Computed values

Crystal; Symmetry; System; Functional; Remark; Result
monoclinic ZrO2; P21/c; Hf on Zr's site next to Ti on Zr's site; HSE06; -; "binding energy Eb (Hf_Zr⁰ + Ti_Zr⁺ → (Hf_Zr–Ti_Zr)⁺, positive means attraction) -0.09 eV; binding energy Eb (Hf_Zr⁰ + Ti_Zr⁰ → (Hf_Zr–Ti_Zr)⁰, positive means attraction) 0.00 eV; binding energy Eb (Hf_Zr⁰ + Ti_Zr⁻ → (Hf_Zr–Ti_Zr)⁻, positive means attraction) 0.01 eV; binding energy Eb (Hf_Zr⁰ + Ti_Zr²⁻ → (Hf_Zr–Ti_Zr)²⁻, positive means attraction) 0.02 eV"
Ca2O7V2; No. 12; substitutional silicon impurity at the vanadium site (Si_V); r²SCAN with HSE06 band edges; further charges may be stable; 300 K emission peak width (FWHM) for capture of a CBM electron by the 0 charge state 0.65 eV
frankdicksonite (BaF2); -; substitutional chlorine impurity at the fluorine site (Cl_F), in the growth regime where the defect forms most readily; r²SCAN with HSE06 band edges; further charges may be stable; "formation energy in the +1 charge state with the Fermi level at the valence band maximum -0.35 eV; formation energy in the 0 charge state with the Fermi level at the valence band maximum 1.33 eV; formation energy in the -1 charge state with the Fermi level at the valence band maximum 9.90 eV"
ordered GeSe0.875S0.125; No. 2; neutral sulfur vacancy (V_S), S-rich conditions; r²SCAN+rVV10; -; "unrelaxed E_form 2.85 eV; ΔM_tot 0.0 Bohr magnetons"
wurtzite GaN; P63mc; Li on Ga's site; HSE06; shallow levels aren't counted; "max. stable charge state 1 e; most negative stable charge state -2 e"
Ni3Sn; No. 59; (010) surface, a half layer of NiSn termination above 2 Ni; r2SCAN; -; work function 4.6 eV
Al2Te5; No. 12; substitutional antimony impurity at the tellurium site (Sb_Te), Wyck. 2a, frac. coords. 0 0 0; r²SCAN+rVV10 with HSE06 band edges; -; "ε(+/0) − Ev 0.52 eV; Ec − ε(+/0) 0.90 eV; ε(0/-) − Ev 0.83 eV; Ec − ε(0/-) 0.59 eV"
β-GeS2; -; native sulfur interstitial (S_i); HSE06; further charges may be stable; "ε(2+/0) − Ev 0.54 eV; Ec − ε(2+/0) 2.93 eV; ε(0/2-) − Ev 3.45 eV; Ec − ε(0/2-) 0.02 eV"
RhPS; Pca21; (001) surface, ending in P over Rh, from the bulk band edges; HSE06; -; ionisation energy 6.7 eV
NiO8S2Sn; No. 12; (001) surface, a half layer of Sn termination above O, from the bulk band edges; HSE06; -; ionisation energy 7.0 eV
perovskite F3KMg; No. 221; substitutional lithium impurity at the magnesium site (Li_Mg); r²SCAN with HSE06 band edges; further charges may be stable; "ε(0/-) − Ev 2.60 eV; Ec − ε(0/-) 7.01 eV"
Mn4O12Sr7; No. 14; (010) surface, O termination above O, SrMn and O, from the bulk band edges; r²SCAN+U; -; ionisation energy 4.0 eV
wurtzite AlN; No. 186; native nitrogen interstitial neighboring a substitutional sulfur impurity at the nitrogen site (N_i–S_N); HSE06; -; "ε(+/0) − Ev 1.43 eV; Ec − ε(+/0) 4.17 eV"
PaCl5; C2/c; (001) surface, ending in Cl over Cl and PaCl, from the bulk band edges; r²SCAN+rVV10; -; ionisation energy 8.7 eV
FeK2O7P2; No. 113; neutral iron vacancy (V_Fe), Fe-rich conditions; r²SCAN+U; -; E_f 3.7 eV
Ag2Zr(SeO3)2F2; Cmce; interstitial H, in equilibrium with the phases into which the crystal would decompose; r²SCAN with HSE06 band edges; -; "formation energy in the +1 charge state with the Fermi level at the valence band maximum -0.55 eV; formation energy in the -1 charge state with the Fermi level at the valence band maximum 4.90 eV"
AlO9V3; No. 15; interchange of one Al atom and one V atom, charge: 0; r2SCAN; -; energy cost of swapping two nearby atoms 1.82 eV
MgO2; No. 205; substitutional nitrogen impurity at the oxygen site (N_O); r²SCAN with HSE06 band edges; -; "zero-phonon line for electron capture in charge state 0 3.48 eV; relaxation energy for electron capture in charge state 0 2.14 eV; avg. phonon energy (e⁻ capture at q = 0) 69 meV; lower bound on the Huang–Rhys factor S for electron capture in charge state 0 31.2; classical barrier for nonradiative electron capture in the 0 charge state 0.21 eV; free-to-bound emission peak (radiative electron capture, initial q = 0) 1.33 eV"
cubic FOY; No. 216; (110) surface, a half layer of FOY termination above FOY, from the bulk band edges; r2SCAN; -; EA 0.0 eV
Ca6HfO8; No. 225; antisite hafnium on the calcium sublattice (Hf_Ca), in the growth regime where the defect forms most readily; r²SCAN with HSE06 band edges; -; "formation energy in the +2 charge state with the Fermi level at the valence band maximum -7.85 eV; formation energy in the +1 charge state with the Fermi level at the valence band maximum -2.83 eV; formation energy in the 0 charge state with the Fermi level at the valence band maximum 2.55 eV; formation energy in the -1 charge state with the Fermi level at the valence band maximum 8.20 eV; formation energy in the -2 charge state with the Fermi level at the valence band maximum 14.56 eV"
N3ScW; No. 11; -; r²SCAN with HSE06 band edges; -; "Fermi-level limit for hole doping measured upward from the top of the valence band 1.16 eV; n-type doping limit below the CBM -0.22 eV"
CaCuP2O7; P21/c; (001) surface, ending in half a plane of O over P, O, O, half a plane of O and Cu; r2SCAN; -; atom-projected moment m of the Cu atoms closest to the surface 0.58 Bohr magnetons
Ir3Ge; I4/mcm; (101) surface, ending in Ir over IrGe; r2SCAN; -; work function 5.0 eV
rock-salt PbSe; -; substitutional cobalt impurity at the lead site (Co_Pb); r²SCAN+rVV10 with HSE06 band edges; -; number of unpaired electrons per defect of charge 0 3
Zn2Si2SbAs3; C2; Sb vacancy, in the growth that favours it most; r²SCAN with HSE06 band edges; further charges may be stable; formation energy (EF = Eg/2) 2.01 eV
I6Na2Te; No. 148; -; r²SCAN+rVV10; -; calculated smallest same-k valence-to-conduction gap with SOC 1.85 eV
NaO6SbSr3; No. 167; (01-12) surface, a half layer of NaSr termination above O, from the bulk band edges; HSE06; -; EA -0.9 eV
SrMnRuAs2; I-4m2; (001) surface, ending in half a plane of Sr over As; r2SCAN; -; specific surface energy 0.8 J/m2
DyNaSe2; No. 166; antisite sodium on the dysprosium sublattice (Na_Dy), in the growth regime where the defect forms most readily; r²SCAN+rVV10 with HSE06 band edges; further charges may be stable; "formation energy in the -1 charge state with the Fermi level at the valence band maximum 1.84 eV; formation energy in the -2 charge state with the Fermi level at the valence band maximum 2.46 eV"
BeGeN2; I-42d; Dy on Ge's site; r²SCAN with HSE06 band edges; further charges may be stable; "N_unpaired (excluding 4f, q = 0) 1; N_unpaired (excluding 4f, q = -1) 0.00"
GaLiO4Si; No. 33; (110) surface, Li termination above O and LiO; r2SCAN; -; "occupied surface-state energy relative to the VBM 1.76 eV; unoccupied surface-state position below the conduction band edge 0.33 eV; mean in-plane tensile surface stress -0.3 N/m"
F3OV; No. 14; (001) surface, F termination above F; r²SCAN+rVV10; -; mean in-plane tensile surface stress -0.1 N/m